Computed values

formula & space group & functional & remark & result \\
\hline
B2 Fe1 & R$\bar{3}$m & MACE-MPA-0 (machine-learned potential) & without LO-TO splitting & highest phonon wavenumber at q = 0 (without LO–TO splitting) 955 1/cm \\
L12 TaIr$_3$ & Pm$\bar{3}$m & rSCAN & - & computed bandgap 0.00 eV \\
YCu4Ag & F-43m & r²SCAN & without LO-TO splitting & highest phonon wavenumber at q = 0 (without LO–TO splitting) 274 1/cm \\
C1 O1 Ru2 & I4$_1$/amd & GGA-PBEsol & - & density of states N(E) averaged over approximately E$_F$ ± 0.2 eV 0.938 states/eV per atom \\